Simulation summary

HSE06 ΔSCF on r2SCAN+rVV10 geometries gives a surface Ti atom (bonded to 5 O, and to O of the adsorbate; 1.6 Å below the adsorbate-free surface's top heavy atom) beside intact adsorbed MeCHO on hydroxylated anatase TiO₂(001) at a terminal OH coverage of 4.7 nm⁻² (θ = 0.78 nm⁻²) (remark: the real surface's full reconstruction is left out; at best metastable, as a reacted form is lower; less sure for a transition metal in a compound) a binding energy offset of the titanium 2p3/2 photoemission peak from the substrate's own peak of -0.10 eV.
r2SCAN ΔSCF on r2SCAN+rVV10 geometries gives a Ti atom (in Cl3Ti; bonded to 3 Cl, and to 2 O of the surface) of the adsorbed product of the step TiCl4 → TiCl3* + Cl* on W(110) with half a monolayer of O adsorbed at three-fold hollows in a (2×1) pattern (θ = 0.88 nm⁻²) (remark: not checked against measurements; the product may have lower forms; less sure for a transition metal in a compound) a XPS chemical shift of Ti 2p3/2 vs. Ti bonded to 4 Cl in TiCl₄(g) (adsorbate-free surface work function added) of -4.31 eV, a titanium 2p3/2 chemical shift (initial-state part, relative to titanium bonded to 4 Cl in TiCl₄ vapour, after adding the work function of the surface without adsorbates) of -0.57 eV and a final-state (FS) term of the Ti 2p3/2 CLS (ref. Ti bound to 4 Cl in TiCl₄ gas, adsorbate-free surface WF added) of -3.74 eV.
r2SCAN ΔSCF on r2SCAN+rVV10 geometries predicts that a Ti atom (bonded to 4 I, and to 4 Rh of the surface) of intact adsorbed TiI4 on uncovered (111) face of rhodium (θ = 1.01 nm⁻²) (remark: not checked against measurements; partly dissociated, with a bond stretched by over 18%; at best metastable, as a reacted form is lower; less sure for a transition metal in a compound) has a core-level Ti 2p3/2 binding-energy shift (relative to Ti bonded to 4 I in gaseous titanium tetraiodide, after adding the adsorbate-free surface's work function) of -3.53 eV, an initial-state part of the Ti 2p3/2 shift (relative to Ti bonded to 4 I in gaseous titanium tetraiodide, after adding the adsorbate-free surface's work function) of -0.93 eV and a final-state (screening) part of the Ti 2p3/2 shift (relative to Ti bonded to 4 I in gaseous titanium tetraiodide, after adding the adsorbate-free surface's work function) of -2.60 eV.
r2SCAN ΔSCF on r2SCAN+rVV10 geometries predicts that a Ti atom (in Cl2Ti; bonded to 2 Cl, and to 4 Co of the surface) of the adsorbed product of the step TiCl3* → TiCl2* + Cl* (earlier: TiCl4 dissociates at its bond to Cl) on uncovered (0001) face of cobalt (θ = 1.19 nm⁻²) (remark: not checked against measurements; the product may have lower forms; about the mean of a spin-split line; less sure for a transition metal in a compound) has a XPS chemical shift of Ti 2p3/2 vs. Ti bonded to 4 Cl in TiCl₄(g) (adsorbate-free surface work function added) of -5.95 eV, a titanium 2p3/2 chemical shift (initial-state part, relative to titanium bonded to 4 Cl in TiCl₄ vapour, after adding the work function of the surface without adsorbates) of -2.03 eV and a final-state (FS) term of the Ti 2p3/2 CLS (ref. Ti bound to 4 Cl in TiCl₄ gas, adsorbate-free surface WF added) of -3.92 eV.